DFT results

[scalar-relativistic LDA] free pair of neutral lanthanum and rhenium atoms, most stable electronic state found within the spin-unrestricted approach (remark: unlike r2SCAN's): N↑ − N↓ at 0.7 Å separation = 2, N↑ − N↓ at 0.8 Å separation = 2, N↑ − N↓ at 1.8 Å separation = 0.00